{"formula": "zinc-blende Si₀.₅Ge₀.₅", "case": "6 GPa", "xc": "PBEsol+D3(BJ)", "atomic volume [Å^3/atom]": 19.5}
{"formula": "orthorhombic ordered W₀.₅Mo₀.₅", "sg": "Cmmm, orthorhombic", "xc": "r²SCAN+SOC", "remark": "doubtful: it includes the strain energy of another functional's geometry", "relative energy E_rel (reference: Imma structure) [meV per atom]": 2.16}